First-principles data

BeAl2SiN4 [Pc, No. 7]; DFT-r2SCAN; theoretical least direct gap: 5.79 eV
Cu2NOF5 [Cc, No. 9]; DFT-HSE06; theoretical least direct gap: 3.05 eV
Ni2CoMoO6 [P-1, No. 2]; r²SCAN+U; theoretical least direct gap: 0.58 eV
Cu2ZnMn3O8 [P4332, No. 212]; HSE06+D3; theoretical least direct gap: 1.28 eV; density: 5.76 g/cm³
caesium dichloroiodide (CsICl2) [R-3m, No. 166]; DFT-HSE06; theoretical least direct gap: 3.63 eV
CoHfS3 [P21/m, No. 11]; HSE06+D3; theoretical least direct gap: 1.62 eV; density: 5.84 g/cm³
Sr3ScInSb4 [Pmn21, No. 31]; DFT-HSE06; theoretical least direct gap: 1.11 eV; density: 4.82 g/cm³
BiFe3O6 [Pc, No. 7]; r²SCAN+U+rVV10; theoretical least direct gap: 1.62 eV
Ba4TiAs4 [P-43n, No. 218]; DFT-HSE06; theoretical least direct gap: 1.64 eV; theoretical band gap with spin-orbit coupling: 1.57 eV
ScAuSi [F-43m, No. 216]; DFT-HSE06; theoretical least direct gap: 1.92 eV
Ba2Hg6ScCr3Os4O24 [R-3]; DFT-HSE06; theoretical least direct gap: 1.79 eV
ScV2O6 [Cm]; DFT-HSE06; theoretical least direct gap: 2.15 eV; density: 3.29 g/cm³; energy above competing phases: 27 meV/atom